DFT results

Task: estimate the r²SCAN ΔSCF on r²SCAN+rVV10 geometries result for a B atom (bonded to 3 C, and to O of the surface) of intact adsorbed BMe3 on hydroxylated (-111) face of monoclinic-phase HfO2 bearing 2.3 terminal and 2.3 bridging OH groups per square nanometer (adsorbed at an areal density of 0.76/nm²) (remark: its lab check passed, but had no case like this).
Answer: core-level B 1s binding energy (from the vacuum level of the adsorbate-free surface, calibrated to one measured line) 193.54 eV

Q: What does PBEsol ΔSCF on r²SCAN+rVV10 geometries give for a B atom (in B2H6; bonded to 3 H, and to O of the surface) of reacted B2H6 (rearranged) on (0001)-oriented hexagonal La2O3 with a hydroxylated surface carrying 10.0 OH sites per nm² (adsorbed at an areal density of 0.83/nm²) (remark: its lab check passed, but had no case like this; one of several forms of this termination; the surface is metastable, as it has a lower form; other products may be lower; a little less sure, as it converged slowly)?
A: The core-level B 1s binding energy (from the vacuum level of the adsorbate-free surface, calibrated to one measured line) is 193.85 eV.